HSEsol run on GeSeS in P-4m2, 2 + 2 superlattice finished: strong-absorption onset (α = 10 μm⁻¹) = 3.592 eV, power reflection coefficient at 589 nm = 20.59 %, index of refraction at 589 nm = 2.660, extinction coefficient k at 589 nm = 0.059, index of refraction at 193 nm = 2.350, extinction coefficient k at 193 nm = 2.079
r2SCAN run on Mg4ZnHgAs4 in P3m1, No. 156, 2 + 2 superlattice finished: strong-absorption onset (α = 10 μm⁻¹) = 1.734 eV, power reflection coefficient at 589 nm = 40.68 %, index of refraction at 589 nm = 4.214, extinction coefficient k at 589 nm = 1.109, index of refraction at 193 nm = 1.080, extinction coefficient k at 193 nm = 2.507
GW (G₀W₀@HSE06) run on cubic perovskite yttrium orthoaluminate finished: strong-absorption onset (α = 10 μm⁻¹) = 6.965 eV, power reflection coefficient at 589 nm = 10.23 %, index of refraction at 589 nm = 1.940, extinction coefficient k at 589 nm = 0.000, index of refraction at 193 nm = 2.382, extinction coefficient k at 193 nm = 0.007; vs experiment: YAlO3 (Pnma): refractive index = 1.95 (single crystal, at 370 nm, Ce-activated)
r2SCAN run on CsRbC2N2 in Pm, 1 + 1 superlattice finished: strong-absorption onset (α = 10 μm⁻¹) = 6.333 eV, power reflection coefficient at 589 nm = 5.770 %, index of refraction at 589 nm = 1.632, extinction coefficient k at 589 nm = 0.000, index of refraction at 193 nm = 2.144, extinction coefficient k at 193 nm = 0.218